DFT results

r2SCAN shifted to the HSE06 gap gives platinum(II) sulfate (PtSO4) (C2/c, No. 15) a direct absorption onset at α = 1 μm⁻¹ of 3.84 eV, a computed E_onset − Eg of 0.18 eV, a direct absorption onset at α = 10 μm⁻¹ of 4.11 eV, an α_direct at λ = 589 nm of 0.00 per μm and a maximum theoretical PV efficiency for a 0.5-micrometer-thick absorber (direct absorption only) of 0.3 %.

r2SCAN+rVV10 shifted to the HSE06 gap predicts that C16H11MnN4O3 (P-1) has a direct absorption onset at α = 1 μm⁻¹ of 3.50 eV, a computed E_onset − Eg of 0.05 eV, a direct absorption onset at α = 10 μm⁻¹ of 4.19 eV, an α_direct at λ = 589 nm of 0.00 per μm and a maximum theoretical PV efficiency for a 0.5-micrometer-thick absorber (direct absorption only) of 0.8 %.

r2SCAN shifted to the HSE06 gap gives HfTiGe2O8 (I-4m2, No. 119) a direct absorption onset at α = 1 μm⁻¹ of 4.71 eV, a computed E_onset − Eg of 0.21 eV, a direct absorption onset at α = 10 μm⁻¹ of 4.81 eV, an α_direct at λ = 589 nm of 0.00 per μm and a maximum theoretical PV efficiency for a 0.5-micrometer-thick absorber (direct absorption only) of 0.0 %.

r2SCAN+U+rVV10 shifted to the HSE06 gap gives Mn(OH)Br (C2/m) a direct absorption onset at α = 1 μm⁻¹ of 4.94 eV, a computed E_onset − Eg of 0.60 eV, a direct absorption onset at α = 10 μm⁻¹ of 5.67 eV, an α_direct at λ = 589 nm of 0.00 per μm and a maximum theoretical PV efficiency for a 0.5-micrometer-thick absorber (direct absorption only) of 0.0 %.

r2SCAN shifted to the HSE06 gap gives In(SeO4)F (C2/m) a direct absorption onset at α = 1 μm⁻¹ of 5.47 eV, a computed E_onset − Eg of 0.88 eV, a direct absorption onset at α = 10 μm⁻¹ of 5.92 eV, an α_direct at λ = 589 nm of 0.00 per μm and a maximum theoretical PV efficiency for a 0.5-micrometer-thick absorber (direct absorption only) of 0.0 %.

r2SCAN shifted to the HSE06 gap gives KTmS2 (R-3m, No. 166) (remark: 4f levels left out) a direct absorption onset at α = 1 μm⁻¹ of 4.18 eV, a computed E_onset − Eg of 0.86 eV, a direct absorption onset at α = 10 μm⁻¹ of 4.22 eV, an α_direct at λ = 589 nm of 0.00 per μm and a maximum theoretical PV efficiency for a 0.5-micrometer-thick absorber (direct absorption only) of 0.0 %.

r2SCAN shifted to the HSE06 gap gives Sr4HfZr3O12 (P-1, No. 2) a direct absorption onset at α = 1 μm⁻¹ of 5.57 eV, a computed E_onset − Eg of 0.17 eV, a direct absorption onset at α = 10 μm⁻¹ of 5.89 eV, an α_direct at λ = 589 nm of 0.00 per μm and a maximum theoretical PV efficiency for a 0.5-micrometer-thick absorber (direct absorption only) of 0.0 %.

r2SCAN shifted to the HSE06 gap gives CaMg(AsO4)F (C2/c, No. 15) a direct absorption onset at α = 1 μm⁻¹ of 6.74 eV, a computed E_onset − Eg of 0.43 eV, a direct absorption onset at α = 10 μm⁻¹ of 7.18 eV, an α_direct at λ = 589 nm of 0.00 per μm and a maximum theoretical PV efficiency for a 0.5-micrometer-thick absorber (direct absorption only) of 0.0 %.

r2SCAN shifted to the HSE06 gap predicts that BaS3O9 (P21) has a direct absorption onset at α = 1 μm⁻¹ of 4.80 eV, a computed E_onset − Eg of 0.03 eV, a direct absorption onset at α = 10 μm⁻¹ of 4.89 eV, an α_direct at λ = 589 nm of 0.00 per μm and a maximum theoretical PV efficiency for a 0.5-micrometer-thick absorber (direct absorption only) of 0.0 %.

r2SCAN shifted to the HSE06 gap predicts that Ba2CaZn3F12 (R-3m) has a direct absorption onset at α = 1 μm⁻¹ of 8.20 eV, a computed E_onset − Eg of 1.40 eV, a direct absorption onset at α = 10 μm⁻¹ of 8.72 eV, an α_direct at λ = 589 nm of 0.00 per μm and a maximum theoretical PV efficiency for a 0.5-micrometer-thick absorber (direct absorption only) of 0.0 %.

r2SCAN+rVV10 shifted to the HSE06 gap predicts that FrRb2H3 (P-3m1) has a direct absorption onset at α = 1 μm⁻¹ of 3.29 eV, a computed E_onset − Eg of 0.06 eV, a direct absorption onset at α = 10 μm⁻¹ of 3.72 eV, an α_direct at λ = 589 nm of 0.00 per μm and a maximum theoretical PV efficiency for a 0.5-micrometer-thick absorber (direct absorption only) of 2.4 %.

r2SCAN+U shifted to the HSE06 gap predicts that Ag2MgFeF7 (Imma, No. 74) has a direct absorption onset at α = 1 μm⁻¹ of 3.55 eV, a computed E_onset − Eg of 0.04 eV, a direct absorption onset at α = 10 μm⁻¹ of 3.56 eV, an α_direct at λ = 589 nm of 0.00 per μm and a maximum theoretical PV efficiency for a 0.5-micrometer-thick absorber (direct absorption only) of 1.0 %.

r2SCAN+rVV10 shifted to the HSE06 gap predicts that TlPuBr4 (C2/m, No. 12) has a direct absorption onset at α = 1 μm⁻¹ of 3.47 eV, a computed E_onset − Eg of 0.56 eV, a direct absorption onset at α = 10 μm⁻¹ of 5.18 eV, an α_direct at λ = 589 nm of 0.00 per μm and a maximum theoretical PV efficiency for a 0.5-micrometer-thick absorber (direct absorption only) of 2.5 %.

r2SCAN+rVV10 shifted to the HSE06 gap gives NaUCl6 (C2/m) a direct absorption onset at α = 1 μm⁻¹ of 4.78 eV, a computed E_onset − Eg of 1.08 eV, a direct absorption onset at α = 10 μm⁻¹ of 4.87 eV, an α_direct at λ = 589 nm of 0.00 per μm and a maximum theoretical PV efficiency for a 0.5-micrometer-thick absorber (direct absorption only) of 0.1 %.

r2SCAN+rVV10 shifted to the HSE06 gap predicts that C34H22N6O14Zn4 (P-1, No. 2) has a direct absorption onset at α = 1 μm⁻¹ of 4.34 eV, a computed E_onset − Eg of 0.17 eV, a direct absorption onset at α = 10 μm⁻¹ of 4.76 eV, an α_direct at λ = 589 nm of 0.00 per μm and a maximum theoretical PV efficiency for a 0.5-micrometer-thick absorber (direct absorption only) of 0.0 %.

r2SCAN+rVV10 shifted to the HSE06 gap predicts that Tl2CaCdCl6 (P4mm) has a direct absorption onset at α = 1 μm⁻¹ of 5.66 eV, a computed E_onset − Eg of 0.39 eV, a direct absorption onset at α = 10 μm⁻¹ of 5.90 eV, an α_direct at λ = 589 nm of 0.00 per μm and a maximum theoretical PV efficiency for a 0.5-micrometer-thick absorber (direct absorption only) of 0.0 %.